{"compound": "La4N2S3", "space_group": "C2/c", "system": "-1.5% uniaxial strain along [010]", "method": "DD-PBE0", "calculated band gap [eV]": 2.73}
{"compound": "InGa₂Te₂Se", "space_group": "Cm, No. 8", "method": "HSE06+D3(BJ)", "calculated band gap [eV]": 1.58}
{"compound": "BaMgOPo", "space_group": "P6₃mc, No. 186", "system": "(0001)-plane biaxial strain: +1%", "method": "LDA", "calculated band gap [eV]": 1.86}
{"compound": "8H-SiC", "system": "7.5 GPa", "method": "DD-RSH-CAM", "calculated band gap [eV]": 2.90, "observed": "SiC (8H, P63mc) at ambient pressure: band gap = 2.86 eV (indirect, exciton gap)"}
{"compound": "scheelite HfGeO₄", "method": "HSE06", "calculated band gap [eV]": 6.21}
{"compound": "VWCu₂", "space_group": "Cmmm, No. 65", "method": "HISS+SOC", "calculated band gap [eV]": 0.00}
{"compound": "SrCaPt2Ga", "space_group": "Imm2", "system": "-0.5% biaxial strain in the (010) plane", "method": "r²SCAN", "calculated band gap [eV]": 0.00}
{"compound": "L1₁-ordered PtCu", "method": "optB88-vdW", "calculated band gap [eV]": 0.00}
{"compound": "ordered Ge₀.₆₂₅Si₀.₃₇₅", "space_group": "Cm, No. 8", "method": "r²SCAN", "calculated band gap [eV]": 0.74}
{"compound": "Hf₂ZnN", "space_group": "P6₃/mmc, No. 194", "method": "HSE12s", "calculated band gap [eV]": 0.00}
{"compound": "SnZn4Se5", "space_group": "I-4", "method": "HSE06", "calculated band gap [eV]": 1.96}
{"compound": "BaMg₃S₄", "space_group": "P6₃/mmc, No. 194", "system": "using the BaMg₃Se₄ cell parameters", "method": "BEEF-vdW", "calculated band gap [eV]": 2.01}
{"compound": "Sc₂GaP", "space_group": "Cmcm, No. 63", "system": "(001)-plane biaxial strain: +1%", "method": "r²SCAN", "calculated band gap [eV]": 0.00}
{"compound": "Mo₂N", "space_group": "R-3m, No. 166", "method": "TPSS", "calculated band gap [eV]": 0.00, "observed": "Mo2N (phase not stated): band gap = 0 eV (a metal, no gap)"}
{"compound": "BeZnSnPbAs₄", "space_group": "I-4, No. 82", "method": "HSE12", "calculated band gap [eV]": 0.68}
{"compound": "RbLi₂As", "space_group": "R3m, No. 160", "method": "HSE06", "calculated band gap [eV]": 0.78}
{"compound": "Na2KPdCl5F", "space_group": "Cm", "method": "HSE06", "calculated band gap [eV]": 0.00}
{"compound": "Zn₆HgS₆Se", "space_group": "R3m, No. 160", "method": "HSE06", "calculated band gap [eV]": 1.91}
{"compound": "BeZnTe₂", "space_group": "Pmn2₁, No. 31", "system": "uniaxial [001] strain of -1.2%", "method": "AM05", "calculated band gap [eV]": 1.83}
{"compound": "Ba₂CuO₃", "space_group": "Immm, No. 71", "system": "(001)-plane biaxial strain: -1.5%", "method": "HSE06", "calculated band gap [eV]": 0.00}
{"compound": "ordered Sn₀.₂Si₀.₈C", "space_group": "P3m1, No. 156", "method": "TPSSh", "calculated band gap [eV]": 1.13}
{"compound": "AlBN₂", "space_group": "P-4m2, No. 115", "system": "+2.25% [100]/[001] shear strain", "method": "GLLB-SC", "calculated band gap [eV]": 5.37}
{"compound": "PbZn₃Se₂Te₂", "space_group": "R3m, No. 160", "system": "using the HgZn₃Se₂Te₂ cell parameters", "method": "PBEsol", "calculated band gap [eV]": 0.63}
{"compound": "BeZn₂SeS₂", "space_group": "P3m1, No. 156", "method": "HSE06", "calculated band gap [eV]": 3.14}